Simulation summary

We ran BEEF-vdW on a (10-10) slab of Bi2 Ca6 Pd1 in P-62m, no. 189 (14.5-Å-thick slab) (remark: doubtful: it includes the strain energy of another functional's geometry) and found that its surface energy is 0.51 J/m2.